formula  space group  system  experiment  functional  remark  result
Au2Cd3H3Ho3Rh  P-62m  -  -  DFT-r2SCAN  4f moments left out  magnetic moment 0.0 Bohr magnetons per atom
Mn5SbTe8  R-3m  -  -  r2SCAN+rVV10  -  volume per atom 27 Å³ per atom
B3NbSc  Cmcm  -  -  DFT-r2SCAN  -  elastic shear modulus 211 GPa; Young's modulus (Y) 485 GPa
BiZr  Cmcm  -  -  DFT-PBE  -  magnetic moment 0.0 Bohr magnetons per atom
CdNa2Sn  P63/mmc  -  -  r2SCAN+rVV10  -  heat of formation -0.3 eV/atom
LiLuO2  Pnnm  -  -  DFT-HSE06  -  volume per atom 12 Å³ per atom
GdOsSi  P4/nmm  -  -  DFT-r2SCAN  -  D_calc 10.51 g cm⁻³; cohesive energy 6.31 eV/atom; Fermi-level density of states 0.55 per eV per atom
CsSb(PO4)2  P-3  -  -  DFT-HSE06  -  magnetic moment 0.0 Bohr magnetons per atom
Al2Mn2Si  P4/nmm  -  -  DFT-r2SCAN  -  heat of formation -0.3 eV/atom
Au4I2Te  C2/m  -  -  DFT-HSE06  -  calculated minimum direct band gap 1.39 eV
antifluorite potassium telluride  -  -  density = 2.52 g/cm³ (fluorite, pycnometric), cohesive energy = 2.52 eV per atom (heats of formation)  r2SCAN+rVV10  -  D_calc 2.55 g cm⁻³; formation energy ΔE_cp relative to the most competing phases -159 meV per atom; cohesive energy 2.65 eV/atom
Pt2CuZn  I4/mmm  -  -  DFT-r2SCAN  -  D_calc 15.63 g cm⁻³; cohesive energy 4.60 eV/atom; Fermi-level density of states 0.33 per eV per atom
TaTe5  Cmcm  -  -  DFT-PBE  -  heat of formation -0.2 eV/atom
As2BaLi4  R-3m  -  -  DFT-r2SCAN  -  D_calc 3.61 g cm⁻³; formation energy ΔE_cp relative to the most competing phases -13 meV per atom; cohesive energy 3.00 eV/atom
copper aluminum disulfide  R3m  -  -  DFT-r2SCAN  -  elastic shear modulus 22.2 GPa; Young's modulus (Y) 62 GPa
CuMnVO5  C2/c  -  -  DFT-r2SCAN  -  D_calc 4.36 g cm⁻³; formation energy ΔE_cp relative to the most competing phases 49 meV per atom; cohesive energy 5.16 eV/atom
BGdIr4  Cmmm  -  -  DFT-r2SCAN  -  D_calc 16.95 g cm⁻³; formation energy ΔE_cp relative to the most competing phases 15 meV per atom; cohesive energy 7.03 eV/atom; Fermi-level density of states 0.64 per eV per atom
chalcopyrite AsGa2P  -  -  GaP0.5As0.5 (alloy, F-43m): band gap = 2.05 eV  DFT-HSE06  -  calculated bandgap 2.1 eV
CsLiMn2As2  P4/nmm  -  -  r2SCAN+rVV10  -  volume per atom 23 Å³ per atom
Ba5O11Ti3  Amm2  -  -  DFT-r2SCAN  -  volume per atom 15 Å³ per atom
PbSb2O6-type strontium metaantimonate  -  -  -  DFT-r2SCAN  -  D_calc 5.42 g cm⁻³; formation energy ΔE_cp relative to the most competing phases -104 meV per atom; cohesive energy 4.74 eV/atom
CaFe5As3  P21/m  -  -  DFT-r2SCAN  -  largest atom-resolved magnetic moment 3.15 Bohr magnetons; net magnetization 0.31 T; absolute spin polarisation at the Fermi level 15 %; energy advantage of parallel spin alignment over the best alternative arrangement -56 meV per magnetic atom
cesium hexafluorogermanate  Fm-3m  ion: F, by: vacancy, directions: 1  -  r2SCAN+rVV10 (on a learned potential's structures, which DFT didn't relax again where its forces were small, with any size correction from that potential's own relaxations)  -  F vacancy migration barrier 2.09 eV
Br6PtSn  R3  -  -  rev-vdW-DF2  -  D_calc 5.31 g cm⁻³